DFT results

r2SCANh+SOC gives In3Ga5P2As6 (R3m) (at 2 GPa) a calculated direct gap E_g,dir of 0.843 eV. PBEsol gives V3Ti3C2N4 (P3m1, trigonal) a DOS near E_F (about ±0.4 eV) of 0.469 states/eV per atom, a G_VRH of 203.9 GPa, a Hill-averaged Young's modulus of 502.0 GPa, an elastic stiffness constant C11 of 577.0 GPa, an elastic stiffness constant C12 of 180.0 GPa and an elastic stiffness constant C13 of 179.8 GPa. rigid-ion Morse (force field) gives BaMgO2 (P4/nmm) (remark: doubtful: the cell is unstable against strain in DFT) an elastic stiffness constant C11 of 119.2 GPa, an elastic stiffness constant C12 of 133.8 GPa, an elastic stiffness constant C13 of 30.08 GPa, an elastic stiffness constant C33 of 163.3 GPa and an elastic stiffness constant C44 of 25.25 GPa. PBEsol gives IrBa2O4 (I4/mmm, tetragonal) (under biaxial strain of +1% in the (110) plane) a volume per atom of 15.1 A^3/atom. HSE06 gives AgLi3Br2 (I4/mmm, tetragonal) a formation enthalpy of -1.03 eV/atom. HSE06 predicts that YAgSe2 (C2/m) (-1% biaxial strain in the (010) plane) has a calculated direct gap E_g,dir of 2.610 eV. PBEsol predicts that Cu2Sb-type MnAlGe (P4/nmm) (+1% biaxial strain in the (110) plane) has a DOS near E_F (about ±0.2 eV) of 0.580 states/eV per atom, a spin polarisation near the Fermi level of -38.31 %, a largest local magnetic moment (spin contribution) of 1.857 μB, an E(ε) − E(0) of 2.659 meV atom⁻¹ and a mean in-plane stress σ_∥ (positive = tensile) of 2.888 GPa. In experiments on unstrained MnAlGe (Cu2Sb type, P4/nmm), the ordered moment is 1.7 μB (for Mn, M(I) site). HSE06 gives PbMg2SeS2 (C2/m, monoclinic) a volume per atom of 21.4 A^3/atom. PET-OMAD-S (machine-learned potential) predicts that Al3Au2Sr (P6/mmm, hexagonal) has a maximum zone-centre phonon frequency ω_max of the modelled cell of 362.1 cm⁻¹. SevenNet-l3i5 (machine-learned potential) predicts that Al3ZnRu2 (Cmmm, orthorhombic) has a formation enthalpy of -0.61 eV/atom. optB88-vdW predicts that SnHgAsSb (R3m, rhombohedral) has a formation enthalpy of 0.07 eV/atom. PET-MAD-S 1.6 (machine-learned potential) gives K2SCl6 (Fm-3m) a longitudinal wave velocity of the polycrystalline aggregate of 3.690 km/s, a v_t (polycrystal) of 2.155 km/s and a Θ_D (elastic) of 241.6 K. r2SCAN predicts that Ga4CdP4S (R3m, rhombohedral) (remark: without LO-TO splitting) has a highest optical phonon frequency at Γ of 384 cm⁻¹. SevenNet-l3i5 (machine-learned potential) predicts that CuAgLi (P3m1, trigonal) has a G_VRH of 22.44 GPa, a Hill-averaged Young's modulus of 60.92 GPa, an elastic stiffness constant C11 of 127.5 GPa, an elastic stiffness constant C12 of 67.26 GPa, an elastic stiffness constant C13 of 41.35 GPa and an elastic stiffness constant C33 of 99.83 GPa. LDA predicts that MgO (P3m1, trigonal) (keeping the ZnO lattice) has a calculated band gap E_g of 3.33 eV. As measured, unstrained MgO (Fm-3m) has a band gap of 7.7 eV (direct, optical). HLE17 predicts that Hg3Mg2STe4 (R3m, rhombohedral) (remark: doubtful: the gap is so narrow that the bands may be inverted) has a hole effective mass (harmonic mean over directions) of 0.182 m₀. PBEsol predicts that Sn2PbZnP3Sb (P1, triclinic) (under biaxial strain of -1% in the (100) plane) has a calculated band gap E_g of 0.00 eV. PBEsol gives Mg2Rb2PSb (P4mm, tetragonal) a hole effective mass (harmonic mean over directions) of 0.533 m₀, a G_VRH of 16.49 GPa, a Hill-averaged Young's modulus of 40.40 GPa, an elastic stiffness constant C11 of 60.56 GPa and an elastic stiffness constant C12 of 7.94 GPa. PET-MAD-S 1.6 (machine-learned potential) gives SnPt2MgSr (I-4m2, tetragonal) (remark: without LO-TO splitting) a highest optical phonon frequency at Γ of 257 cm⁻¹. sX-LDA gives Sn2ZrS6 (R-3, rhombohedral) (keeping the ZrSn2Se6 lattice) a calculated band gap E_g of 0.94 eV. HSE06 gives GaAl3C2O2 (Fmm2, orthorhombic) (uniaxial strain ∥ [010]: -0.8%) a volume per atom of 11.3 A^3/atom. r2SCAN predicts that SnY2CaN (P4/mmm, tetragonal) has a DOS near E_F (about ±0.2 eV) of 0.396 states/eV per atom, a direction-averaged ω_p of 3.288 eV, an intraband plasma frequency ω_p (E ∥ ab) of 3.272 eV, a ħω_p,c of 3.320 eV, a bulk resistivity × MFP, directional mean of 22.39 10⁻¹⁶ Ω m² and a resistivity–mean free path product in the basal plane of 21.98 10⁻¹⁶ Ω m². LDA predicts that AlB2-type ZrB2 (P6/mmm) (+4.5% shear strain between [11-20] and [1-100]) has a DOS near E_F (about ±0.2 eV) of 0.101 states/eV per atom. LDA predicts that InSe3 (P1) (remark: doubtful) has a hole effective mass (harmonic mean over directions) of 0.874 m₀. vdW-DF2 predicts that BiRbS2 (R3m, rhombohedral) has a formation enthalpy of -0.95 eV/atom. r2SCAN gives InSnNi (Imma, orthorhombic) a volume per atom of 19.8 A^3/atom. r2SCAN predicts that MoCo2Nb2Ta (Cmmm, orthorhombic) (keeping the TaNb2W2Mo lattice) has a DOS near E_F (about ±0.2 eV) of 0.766 states/eV per atom, a spin polarisation near the Fermi level of -13.58 % and a largest local magnetic moment (spin contribution) of 1.913 μB. r2SCAN predicts that Al5In2As4P3 (R3m, rhombohedral) (under biaxial strain of +0.5% in the (0001) plane) has a lattice constant a of 4.056 angstrom, a c lattice constant of 69.24 angstrom, a ρ_calc of 3.824 g/cm^3, a nearest-neighbor distance averaged over all atoms of 2.450 angstrom, a shortest In–neighbor distance in the first coordination shell of 2.519 angstrom and a longest In bond length in the first coordination shell of 2.565 angstrom. LDA gives Zn2SrSi2N (Fmmm, orthorhombic) a DOS near E_F (about ±0.4 eV) of 0.210 states/eV per atom. HSE06 predicts that ScGd3O (Pm-3m, cubic) (at 1.5 GPa) (remark: not the ground state) has a DOS near E_F (about ±0.2 eV) of 0.496 states/eV per atom, a spin polarisation near the Fermi level of 13.74 % and a largest local magnetic moment (spin contribution) of 7.261 μB. LDA predicts that Ga2InP3 (I-4m2, tetragonal) (at 4 GPa) has a volume per atom of 20.6 A^3/atom. GAM gives CoGe2 (Pnnm, orthorhombic) (keeping the IrGe2 lattice) a magnetic moment of 0.30 μB/atom.